## tetragonal lithium cobalt arsenide (LiCoAs) in P4/nmm, (001) facet, 18.2-Å-thick slab
PBEsol results
density of states within about 0.2 eV of the Fermi level: 0.752 states/eV per atom

## hexagonal tantalum niobium nitride (TaNbN2) in P-6m2, (11-20) facet, 4.4-Å-thick slab
PBEsol results
density of states within about 0.2 eV of the Fermi level: 0.727 states/eV per atom

## CrB-type calcium monosilicide (001), 9.7-Å-thick slab
PBEsol results
remark: doubtful
density of states within about 0.2 eV of the Fermi level: 0.251 states/eV per atom

## gamma′-TiCo3
AM05 results
density of states within about 0.2 eV of the Fermi level: 1.318 states/eV per atom
mean Fermi velocity: 2.271 10⁵ m/s
spin polarisation near the Fermi level: -45.79 %
largest spin moment on one atom: 0.951 μB